Computed values

SnS-structured monolayer PbGeSSe with Ge and Se uppermost and Pb and S lowermost, whole-cell coherent switching, frozen lattice; DFT-PBEsol (remark: not checked against measurements); activation barrier for polarization switching 17.17 meV per 4-atom cell
SnS-type Janus monolayer Sn2SSe having Sn–S atoms on the top face and Sn–Se atoms on the bottom face, whole-cell coherent switching, frozen lattice; DFT-r2SCAN (remark: not checked against measurements); activation barrier for polarization switching 193.12 meV per 4-atom cell